Q: What does r²SCAN+rVV10 give for C11H20N2O (P21)?
A: The electron occupation of the 2p subshell per nitrogen atom is 3.4 and the mean energy of the filled nitrogen 2p states measured from the valence band edge is -4.29 eV.

Q: What does r2SCAN give for Sc2Ir5B2P (P4/mbm)?
A: The electron occupation of the 3p subshell per phosphorus atom is 3.5 and the P 3p-band center vs. EF (occupied states) is -5.87 eV.

Q: What does r²SCAN+rVV10 give for CdCl6LaTl (P-31c, no. 163)?
A: The electron occupation of the 6s subshell per thallium atom is 2.0, the mean energy of the filled thallium 6s states measured from the valence band edge is -2.63 eV, the electron occupation of the 6p subshell per thallium atom is 0.7, the electron occupation of the 5d subshell per lanthanum atom is 1.5, the electron occupation of the 4f subshell per lanthanum atom is 0.2 and the mean energy of the filled lanthanum 4f states measured from the valence band edge is -1.45 eV.

Q: What does r²SCAN+rVV10 give for SeTe2Y3 (I4/mmm, no. 139)?
A: The electron occupation of the 4d subshell per yttrium atom is 2.3, the electron occupation of the 5s subshell per tellurium atom is 1.6, the Te 5s-band center vs. EF (occupied states) is -12.91 eV, the electron occupation of the 5p subshell per tellurium atom is 4.5, the Te 5p-band center vs. EF (occupied states) is -4.57 eV and the electron occupation of the 4p subshell per selenium atom is 4.6.

Q: What does r2SCAN give for Ba2La3Sn4 (P21/c)?
A: The electron occupation of the 5s subshell per tin atom is 1.5, the Sn 5s-band center vs. EF (occupied states) is -7.00 eV, the electron occupation of the 5p subshell per tin atom is 3.3 and the Sn 5p-band center vs. EF (occupied states) is -1.64 eV.

Q: What does r²SCAN+rVV10 give for Al2GeTe4 (I-4, no. 82)?
A: The electron occupation of the 3p subshell per aluminum atom is 1.8, the electron occupation of the 4s subshell per germanium atom is 1.9, the mean energy of the filled germanium 4s states measured from the valence band edge is -7.47 eV, the electron occupation of the 4p subshell per germanium atom is 2.0, the electron occupation of the 5s subshell per tellurium atom is 1.7 and the mean energy of the filled tellurium 5s states measured from the valence band edge is -11.66 eV.

Q: What does r2SCAN give for AmHKO10P3 (P-1, no. 2)?
A: The electron occupation of the 3p subshell per potassium atom is 6.0, the mean energy of the filled potassium 3p states measured from the valence band edge is -12.87 eV, the electron occupation of the 6d subshell per americium atom is 1.1, the mean energy of the filled americium 6d states measured from the valence band edge is -5.36 eV, the electron occupation of the 5f subshell per americium atom is 6.2 and the mean energy of the filled americium 5f states measured from the valence band edge is -0.44 eV.

Q: What does r²SCAN+rVV10 give for Sr2PaP3 (C2/m)?
A: The electron occupation of the 6d subshell per protactinium atom is 3.0, the electron occupation of the 5f subshell per protactinium atom is 1.6, the mean energy of the filled protactinium 5f states measured from the valence band edge is -0.50 eV, the electron occupation of the 3p subshell per phosphorus atom is 4.2 and the mean energy of the filled phosphorus 3p states measured from the valence band edge is -1.09 eV.

Q: What does r2SCAN give for MgIrCuIn (F-43m)?
A: The electron occupation of the 5p subshell per indium atom is 2.7 and the In 5p-band center vs. EF (occupied states) is -3.84 eV.

Q: What does r2SCAN give for AgIn5 (Cmmm, no. 65)?
A: The electron occupation of the 4d subshell per silver atom is 9.8, the Ag 4d-band center vs. EF (occupied states) is -4.90 eV, the electron occupation of the 5s subshell per indium atom is 1.3, the In 5s-band center vs. EF (occupied states) is -4.68 eV, the electron occupation of the 5p subshell per indium atom is 1.8 and the In 5p-band center vs. EF (occupied states) is -3.66 eV.

Q: What does r2SCAN give for CsF6K2Sb (R3, no. 146)?
A: The electron occupation of the 5p subshell per antimony atom is 1.2, the mean energy of the filled antimony 5p states measured from the valence band edge is -4.04 eV, the electron occupation of the 2p subshell per fluorine atom is 5.7 and the mean energy of the filled fluorine 2p states measured from the valence band edge is -2.99 eV.

Q: What does r²SCAN+rVV10 give for K2CuAuI6 (I4/mmm)?
A: The electron occupation of the 3p subshell per potassium atom is 6.0, the mean energy of the filled potassium 3p states measured from the valence band edge is -13.85 eV, the electron occupation of the 3d subshell per copper atom is 9.7, the mean energy of the filled copper 3d states measured from the valence band edge is -1.90 eV, the electron occupation of the 5d subshell per gold atom is 9.4 and the mean energy of the filled gold 5d states measured from the valence band edge is -4.17 eV.

Task: estimate the r2SCAN result for AuYbZn (Pnma, no. 62).
Answer: electron occupation of the 3d subshell per zinc atom 10 and Zn 3d-band center vs. EF (occupied states) -7.57 eV

Task: estimate the r2SCAN result for As2BaPd6 (P4/mmm, no. 123).
Answer: electron occupation of the 5p subshell per barium atom 6.0, Ba 5p-band center vs. EF (occupied states) -13.98 eV, electron occupation of the 4d subshell per palladium atom 9.3, Pd 4d-band center vs. EF (occupied states) -2.76 eV, electron occupation of the 4s subshell per arsenic atom 1.7 and As 4s-band center vs. EF (occupied states) -11.53 eV

Task: estimate the r²SCAN+rVV10 result for CsI6Ta (C2/c, no. 15).
Answer: electron occupation of the 5p subshell per cesium atom 6.0, mean energy of the filled cesium 5p states measured from the valence band edge -7.74 eV, electron occupation of the 5d subshell per tantalum atom 3.6, electron occupation of the 5p subshell per iodine atom 5.3 and mean energy of the filled iodine 5p states measured from the valence band edge -1.81 eV

Q: What does r2SCAN give for Ag5Al5Ba2 (Pmmm, no. 47)?
A: The electron occupation of the 5p subshell per barium atom is 6.0, the Ba 5p-band center vs. EF (occupied states) is -13.37 eV, the electron occupation of the 4d subshell per silver atom is 9.8, the Ag 4d-band center vs. EF (occupied states) is -5.26 eV, the electron occupation of the 3p subshell per aluminum atom is 2.6 and the Al 3p-band center vs. EF (occupied states) is -2.73 eV.

Task: estimate the r²SCAN+rVV10 result for F12RaSb2 (C2, no. 5).
Answer: electron occupation of the 5s subshell per antimony atom 0.6, mean energy of the filled antimony 5s states measured from the valence band edge -6.50 eV, electron occupation of the 5p subshell per antimony atom 0.8, mean energy of the filled antimony 5p states measured from the valence band edge -3.39 eV, electron occupation of the 2p subshell per fluorine atom 5.6 and mean energy of the filled fluorine 2p states measured from the valence band edge -1.33 eV

Q: What does r2SCAN give for GaY8Zn2 (C2/m, no. 12)?
A: The electron occupation of the 4d subshell per yttrium atom is 2.2, the Y 4d-band center vs. EF (occupied states) is -1.31 eV, the electron occupation of the 3d subshell per zinc atom is 9.9, the Zn 3d-band center vs. EF (occupied states) is -7.33 eV, the electron occupation of the 4s subshell per gallium atom is 1.2 and the Ga 4s-band center vs. EF (occupied states) is -6.41 eV.

Task: estimate the r²SCAN+rVV10 result for C13H13NO (P-1, no. 2).
Answer: electron occupation of the 2p subshell per nitrogen atom 3.6 and mean energy of the filled nitrogen 2p states measured from the valence band edge -5.31 eV

Task: estimate the r²SCAN+rVV10 result for Cl5CsSn2 (I4/mcm, no. 140).
Answer: electron occupation of the 5p subshell per cesium atom 6.0, mean energy of the filled cesium 5p states measured from the valence band edge -6.54 eV, electron occupation of the 5s subshell per tin atom 1.9, mean energy of the filled tin 5s states measured from the valence band edge -4.21 eV, electron occupation of the 5p subshell per tin atom 1.4 and electron occupation of the 3p subshell per chlorine atom 5.5

Task: estimate the r2SCAN result for Li6O11Sn4 (P-1, no. 2).
Answer: electron occupation of the 5s subshell per tin atom 0.6, mean energy of the filled tin 5s states measured from the valence band edge -6.00 eV, electron occupation of the 5p subshell per tin atom 0.9, mean energy of the filled tin 5p states measured from the valence band edge -3.46 eV, electron occupation of the 2p subshell per oxygen atom 5.1 and mean energy of the filled oxygen 2p states measured from the valence band edge -1.86 eV

Task: estimate the r2SCAN result for InMnRh2 (P4/mmm, no. 123).
Answer: electron occupation of the 4d subshell per rhodium atom 8.5, Rh 4d-band center vs. EF (occupied states) -2.20 eV, electron occupation of the 3d subshell per manganese atom 5.4, Mn 3d-band center vs. EF (occupied states) -2.79 eV, electron occupation of the 5s subshell per indium atom 1.1 and In 5s-band center vs. EF (occupied states) -6.63 eV

Q: What does r2SCAN give for AgLaPd (P-62m, no. 189)?
A: The electron occupation of the 4d subshell per silver atom is 9.8 and the Ag 4d-band center vs. EF (occupied states) is -4.99 eV.

Q: What does r²SCAN+rVV10 give for MgSb2Sn2 (Cmc2_1, no. 36)?
A: The electron occupation of the 5p subshell per antimony atom is 3.7 and the Sb 5p-band center vs. EF (occupied states) is -2.93 eV.